Simulation summary

PET-OMAD-S+D3(BJ) (machine-learned potential) gives orthorhombic ordered Ta1.5Nb0.5O5 [Amm2, orthorhombic] (-1.2% (001) biaxial strain) an E(ε) − E(0) of 2.456 meV/atom and an average in-plane stress (σxx + σyy)/2 (tensile > 0) of -1.996 GPa. PET-OMAD-S (machine-learned potential) gives AuCu9Ga2 [P3m1] (+1.6% biaxial strain in the (0001) plane) an E(ε) − E(0) of 4.635 meV/atom and an average in-plane stress (σxx + σyy)/2 (tensile > 0) of 3.498 GPa. PET-OMAD-S (machine-learned potential) predicts that tetragonal ordered Sn0.25Ge0.625Si0.125 [I-42m, tetragonal] (-1% (001) biaxial strain) has an E(ε) − E(0) of 1.265 meV/atom and an average in-plane stress (σxx + σyy)/2 (tensile > 0) of -0.821 GPa. PET-OMat-S+D3(BJ) (machine-learned potential) predicts that rhombohedral Sn5Ge6Si3 [R3m, rhombohedral] (-1.5% (0001) biaxial strain) has an E(ε) − E(0) of 4.495 meV/atom and an average in-plane stress (σxx + σyy)/2 (tensile > 0) of -1.862 GPa. PBEsol gives monoclinic yttrium scandium aluminum nitride Y6ScAlN8 [C2/m, monoclinic] (-0.5% (001) biaxial strain) an E(ε) − E(0) of 0.860 meV/atom and an average in-plane stress (σxx + σyy)/2 (tensile > 0) of -1.963 GPa. PET-OMat-S (machine-learned potential) gives orthorhombic BaTeSe [Fmmm, orthorhombic] ((010) in-plane biaxial strain of +1%, no out-of-plane cell relaxation) an E(ε) − E(0) of 1.787 meV/atom and an average in-plane stress (σxx + σyy)/2 (tensile > 0) of 0.772 GPa. MACE-MPA-0 (machine-learned potential) gives tetragonal lead titanium tin oxide Pb2TiSnO6 [P4mm, tetragonal] (+3.6% (110) biaxial strain) an E(ε) − E(0) of 18.40 meV/atom and an average in-plane stress (σxx + σyy)/2 (tensile > 0) of 5.476 GPa. PET-OMat-S (machine-learned potential) predicts that tetragonal Rh-Pt-Ni-Al compound Rh3PtNi2Al6 [P4mm, tetragonal] (-2.25% (001) biaxial strain) has an E(ε) − E(0) of 7.046 meV/atom and an average in-plane stress (σxx + σyy)/2 (tensile > 0) of -3.974 GPa. PET-OMat-S+D3(BJ) (machine-learned potential) predicts that tetragonal perovskite lead titanate (+1.5% [110] uniaxial strain, lateral dimensions fixed) (remark: doubtful: it relaxed to a cell whose proportions differ from the given one's by over 8%) has an E(ε) − E(0) of 2.338 meV/atom and a stress along the uniaxial loading direction (positive for tension) of 3.729 GPa. PET-OMat-S (machine-learned potential) gives Zr4V4W3Re [C2/m] (-1% uniaxial strain along [100]) an E(ε) − E(0) of 0.634 meV/atom and a stress along the uniaxial loading direction (positive for tension) of -1.187 GPa. PBEsol gives rhombohedral scandium bismuth oxide Sc3BiO6 [R3, rhombohedral] (+1.5% [0001] uniaxial strain, lateral dimensions fixed) an E(ε) − E(0) of 1.439 meV/atom and a stress along the uniaxial loading direction (positive for tension) of 2.924 GPa. r2SCAN gives trigonal ordered W0.5Mo0.5N [P3m1, trigonal] (+3% (0001) biaxial strain) (remark: doubtful) an E(ε) − E(0) of 39.21 meV/atom.